Computed values

amorphous HfO2 with 6.7 OH per 100 Å² of surface, reaction O-H* + Hf(OtBu)4 → O-Hf(OtBu)3* + tBuOH (Hf(OtBu)4 = tetrakis(tert-butoxo)hafnium) at a full inhibitor layer of (dimethylamino)trimethylsilane (bound by SiMe3(NMe2) + H* → SiC3H9* + C2H7N; 2.5 per nm²), 1.19 nm² cell, gas at 10 Pa by transition-state theory on optB88-vdW//r2SCAN+rVV10 (remark: not checked against measurements; a surface atom is drawn up, over an unknown barrier; an unconfirmed saddle; one patch of a glass that a learned potential made; the top may be a constrained point on the way into the layer; with estimated vibrations) => log10 of the reverse rate constant in s⁻¹ (250 °C) 11.0, log10 of the reaction probability per collision (250 °C) -10.7